Calculated properties

With HSE06, we obtain for the (001) surface of Ag2HgSe2SnTe2 (C2) (a half-occupied layer of Hg termination above Te, from the bulk band edges) an electron affinity (EA) of 4.99 eV.

With r2SCAN, we obtain for the (10-11) surface of Ba2BrH3 (P-3m1) (a half-occupied layer of H termination above H and Ba) a change in distance of the outermost H atoms from the slab midplane on relaxation of -0.58 Å.

With HSE06, we obtain for the (101) surface of Ag2BInS4 (I-4) (S termination above B, S and In, from the bulk band edges) an ionisation energy of 6.45 eV.

With HSE06, we obtain for substitutional Mg on the Y site (MgY) in BaKO7Si2Y (P21/c) (remark: further charges may be stable) an acceptor ionization energy (−1/0) of 0.86 eV and a (−1/0) charge transition level below the CBM of 5.63 eV.

Calculations on marcasite-type RuAs2 (Pnnm) with r2SCAN yield a ΔE_hull of 0.0 meV/atom, an energy of cohesion of 4.46 eV/atom and a calculated density of 8.24 g/cc. In experiments on it, the density is 8.25 g/cm³ (anduoite (marcasite type)).

Calculations on the (010) surface of Ba2Sb2Zn (Ibam) (Ba termination above Sb, from the bulk band edges) with r2SCAN+rVV10 yield an ionisation energy of 3.03 eV.

With r2SCAN with HSE06 band edges, we obtain for substitutional N on the O site (NO) in CaO2Zn (Pna21) (Wyck. 4a, frac. coords. 0.1 0.14 0.45) an emission FWHM at room temperature for hole capture in charge state -1 of 0.54 eV.

Calculations on F6MnSn2 (P-3m1) with r2SCAN+U+rVV10 yield an unsigned on-site spin magnetic moment (Mn, w/ SOC) of 4.28 μB and a total spin magnetic moment with spin-orbit coupling of 5.00 μB per formula unit.